Simulation summary

With r2SCAN, we obtain for TaVMn₄ (F4̄3m) an electronic density of states at the Fermi level N(EF) of 0.66 per eV per atom.
Calculations on Ag₃Al₄ (Imm2) with r2SCAN yield an electronic density of states at the Fermi level N(EF) of 0.35 per eV per atom.
Calculations on Mg₈CuGa₂ (C2/m) with r2SCAN yield an electronic density of states at the Fermi level N(EF) of 0.32 per eV per atom.
Calculations on Ba₂Pt₂Cu (Immm) with r2SCAN yield an electronic density of states at the Fermi level N(EF) of 0.33 per eV per atom.
Calculations on CoRh₂Zn (P4/mmm) with r2SCAN yield an electronic density of states at the Fermi level N(EF) of 0.62 per eV per atom.
Calculations on Rh₃Cu₅ (Cmmm) with r2SCAN yield an electronic density of states at the Fermi level N(EF) of 0.84 per eV per atom.
With r2SCAN, we obtain for ZrMnSn (P6₃/mmc) an electronic density of states at the Fermi level N(EF) of 0.70 per eV per atom.
Calculations on CaLaNi2Ge4 (Amm2) with r2SCAN yield an electronic density of states at the Fermi level N(EF) of 0.40 per eV per atom.
Calculations on La₂Pd₅Ge (I4mm) with r2SCAN yield an electronic density of states at the Fermi level N(EF) of 0.14 per eV per atom.
With r2SCAN, we obtain for MgTaCoRu (F4̄3m) an electronic density of states at the Fermi level N(EF) of 0.18 per eV per atom.
Calculations on Ba₃Ga₂Ge₂ (C2/m) with r2SCAN yield an electronic density of states at the Fermi level N(EF) of 0.52 per eV per atom.
With r2SCAN, we obtain for trinickel aluminide (Pmmn) an electronic density of states at the Fermi level N(EF) of 0.87 per eV per atom.
Calculations on Ta₄C₂AsP (P6̄m2) with r2SCAN yield an electronic density of states at the Fermi level N(EF) of 0.30 per eV per atom.
Calculations on CaMg₂Pt (Pnma) with r2SCAN yield an electronic density of states at the Fermi level N(EF) of 0.52 per eV per atom.
Calculations on VCr2Si6 (C222) with r2SCAN yield an electronic density of states at the Fermi level N(EF) of 0.25 per eV per atom.
With r2SCAN, we obtain for LiZrP (I4/mmm) an electronic density of states at the Fermi level N(EF) of 0.40 per eV per atom.